## Na2Cu2ZrO4 (C2/m)
HSE06 results
computed bandgap energy: 3.28 eV

## Li2InAlSeS3 (P1)
DD-PBE0 results
computed bandgap energy: 4.24 eV